Calculated properties

When BeSe₂ (space group Pa-3, no. 205) (under 2 GPa pressure) is calculated with DFT (PBEsol), the relative enthalpy ΔH vs. the Pnnm polymorph is -37.40 meV atom⁻¹.